r2SCAN+U+rVV10 predicts that CuO2 (copper peroxide) (P21/c) has a density ρ of 5.49 g cm⁻³ and a ΔE vs. competing phases of 138 meV/atom.